interstitial O atom near the interface of a SiO2 layer on Si(111), 5.6 Å inside a-SiO2 from interface 2, Si coordination number 2 (q = 0) and 2 (q = -2) / TASK (remark: one site in one model; one charge is only metastable; the defect moves or rebonds away from this site; the same calculation in HSE06 missed its lab check) / 0/-1 CTL with respect to the VBM of Si: -0.50 eV
O vacancy near the interface of HfO2/SiO2 on Si(001) (model 2), 2.8 Å into the a-SiO2 layer from interface 3, its second interface with HfO2, bonded to 2 Si / r²SCAN (remark: one site in one model; one charge is only metastable; not converged with the cell's size; the same calculation in HSE06 missed its lab check) / +2/0 CTL with respect to the VBM of Si: -0.95 eV